Computed values

| Formula | Space group | Method | Result |
|---|---|---|---|
| tetragonal Al<sub>3</sub>Fe<sub>2</sub>Pt | P4/mmm | DFT-r2SCAN | net moment 0.00 μB/atom |
| trigonal CN<sub>2</sub>Zr<sub>3</sub> | P-3m1 | DFT-r2SCAN | resistivity times mean free path along worst axis 9.32 ×10⁻¹⁶ Ω m² |
| monoclinic ordered LaI<sub>0.5</sub>Br<sub>2.5</sub> | Pm | r2SCAN+rVV10 | mean electron mass 30.00 m_e |
| rhombohedral CeGa<sub>2</sub>I<sub>6</sub>In | R3 | r2SCAN+U | magnetisation 0.026 T |
| hexagonal Au<sub>5</sub>Ba | P6/mmm | DFT-r2SCAN | energy of formation -0.49 eV/atom |
| Mg2Cu2Zn | Immm | DFT-r2SCAN | permittivity at 633 nm (ε1) -16; permittivity at 633 nm (ε2) 9.6 |
| monoclinic NiO<sub>4</sub>Te | P2/m | r2SCAN+U+rVV10 | mean spins with what they induce (Ni) 2 μB |
| rhombohedral BInIr<sub>3</sub> | R-3m | DFT-r2SCAN | states at Fermi level with spin-orbit coupling 0.59 per eV per atom |